With PBEsol against the same mixture relaxed again, we obtain for Ag3BiTe3 (R-3) (compare: mixture) an energy in PBEsol above the mixture of its competing phases of 33 meV per atom.